Calculated properties

r²SCAN run on Cu1 F8 H2 K2 (P21/c) finished: μ0M = 0.067 T
r2SCAN+U run on Cr1 Cu1 F6 (R-3) finished: μ0M = 0.13 T
r²SCAN run on C1 Ca1 Cu1 Mn1 (P4/nmm) finished: μ0M = 0.40 T, spin polarization at EF = -6 %
r²SCAN run on K6Hg3F14 (P3) finished: μ0M = 0.052 T
r²SCAN run on Fe3 Pt1 Ti4 (P4/mmm) finished: μ0M = 0.18 T, spin polarization at EF = 20 %
r2SCAN+U run on Cs3 F9 Np1 Tl2 (P-3m1) finished: μ0M = 0.093 T
r2SCAN+rVV10 run on Ba6 N3 Se1 (P21/m) finished: μ0M = 0.012 T, spin polarization at EF = 21 %
r²SCAN run on LaRh2Ga9 (P6/mmm) finished: μ0M = 0.006 T, spin polarization at EF = 6 %
r2SCAN+U run on Cr1 F6 Si1 (P-1) finished: μ0M = 0.50 T
r²SCAN run on Am1 Cs3 O6 Sb2 (P-3m1) finished: μ0M = 0.25 T
r2SCAN+U run on thallium jarosite (TlFe3(SO4)2(OH)6) finished: μ0M = 0.21 T
r²SCAN run on I1 Ir1 K1 O6 (P312) finished: μ0M = 0.083 T
r2SCAN+rVV10 run on PaS3 (P21/m) finished: μ0M = 0.042 T, spin polarization at EF = 99 %
r²SCAN run on CrCoIr2 (Amm2) finished: μ0M = 0.056 T, spin polarization at EF = -28 %
r²SCAN run on C1 Y4 (P-3m1) finished: μ0M = 0.13 T, spin polarization at EF = 9 %
r2SCAN+rVV10 run on C18H14Cl2CoN4 (Pc) finished: μ0M = 0.080 T